Computed values

a freestanding (100)-oriented tetragonal HfO<sub>2</sub> (P42/nmc) thin film with a thickness of 8 cation layers (orientation given for a 3.6 × 3.6 × 5.2 Å bulk cell, each surface with 3 NH in place of 3 O per 37 Å²) was studied in one-shot HSE06 on r2SCAN+rVV10 orbitals and geometries (remark: not checked against measurements; it may have no barrier to the lower form; rough, as the bare film leaves this phase; only metastable), where its energy change from the bare film (per O replaced by NH, taking up NH3 and giving off H2O, negative if favorable) equals 1.103 eV. Within one-shot HSE06 on r2SCAN+rVV10 orbitals and geometries, a polar o-phase (Pca21) ZrO<sub>2</sub> (001) film with 6 layers of metal ions and vacuum on both sides (polar axis c, with 1 × (O²⁻ added on the positive face and O²⁻ taken off on the negative face) per 27 Å² cell, faces named by its polarization as cut) (remark: not checked against measurements; the film left that phase as it relaxed, and what it became depends on the search; rough, as the bare film leaves this phase) is found to have an energy change from the bare film (per pair of charges put on the faces, negative if favorable) of 0.025 eV. Within one-shot HSE06 on r2SCAN+rVV10 orbitals and geometries, a polar o-phase (Pca21) Hf<sub>0.5</sub>Zr<sub>0.5</sub>O<sub>2</sub> (011) film with 8 layers of metal ions and vacuum on both sides ([001] polar axis, Hf and Zr on alternating atomic planes, H<sub>2</sub>O adsorbed on both surfaces at 5 per 37 Å² each) (remark: the same calculation in r2SCAN+rVV10 missed its lab check; includes the effect of the field from its faces' net charge; rough, as the bare film leaves this phase) is found to have an energy change from the bare film (per H2O taken up, negative if favorable) of -0.783 eV.